Compound & Symmetry & Theory & Inverse screening length μ [Å⁻¹] \\
\hline
orthorhombic Na7(HPO4)2(PO4) & Pmn21 & a fit to the RPA's screening (on r2SCAN's bands) & 1.33 \\
chalcopyrite LiAlTe2 & - & a fit to the RPA's screening (on r2SCAN's bands) & 1.11 \\
rhombohedral Na2GeTeO6 & R3 & a fit to the RPA's screening (on r2SCAN's bands) & 1.40 \\
Cd2SnSe4 & I-4 & a fit to the RPA's screening (on r2SCAN's bands) & 1.18 \\
LaIBr2 & P21/m & a fit to the RPA's screening (on r2SCAN's bands) & 1.22 \\
demicheleite-(Br) (BiSBr) & - & a fit to the RPA's screening (on r2SCAN's bands) & 1.21 \\
orthorhombic LiCaN & Pnma & a fit to the RPA's screening (on r2SCAN's bands) & 1.26 \\
cubic Cs2KBiCl6 & Fm-3m & a fit to the RPA's screening (on r2SCAN's bands) & 1.20 \\
LiAgI2 & Pmc21 & a fit to the RPA's screening (on r2SCAN's bands) & 1.15 \\
RbGaSbH & P3m1 & a fit to the RPA's screening (on r2SCAN's bands) & 1.09 \\
monoclinic Cs2NbSbO6 & P21/m & a fit to the RPA's screening (on r2SCAN's bands) & 1.30 \\
GaSeCl & Pnnm & a fit to the RPA's screening (on r2SCAN's bands) & 1.21 \\
rhombohedral Ca2SeS & R-3m & a fit to the RPA's screening (on r2SCAN's bands) & 1.26 \\
BaTeS2 & P-421m & a fit to the RPA's screening (on r2SCAN's bands) & 1.25 \\
Bi2O2S & Pnnm & a fit to the RPA's screening (on r2SCAN's bands) & 1.29 \\
hexagonal SbAs & P63mc & a fit to the RPA's screening (on r2SCAN's bands) & 1.09 \\
orthorhombic LiSrAs & Pnma & a fit to the RPA's screening (on r2SCAN's bands) & 1.20 \\
monoclinic MoO3·H2O & P21 & a fit to the RPA's screening (on r2SCAN's bands) & 1.33 \\
tetragonal Rb2CaBiI & P4/nmm & a fit to the RPA's screening (on r2SCAN's bands) & 1.05 \\
cubic vacancy-ordered double perovskite Rb2TeI6 & - & a fit to the RPA's screening (on r2SCAN's bands) & 1.09 \\
rhombohedral ZnHf(BO3)2 & R-3 & a fit to the RPA's screening (on r2SCAN's bands) & 1.50 \\
trigonal K3Cl2F5 & P-3m1 & a fit to the RPA's screening (on r2SCAN's bands) & 1.32 \\
cotunnite (PbCl2) & Pnma & a fit to the RPA's screening (on r2SCAN's bands) & 1.25 \\
orthorhombic RbAgS & Cmcm & a fit to the RPA's screening (on r2SCAN's bands) & 1.22 \\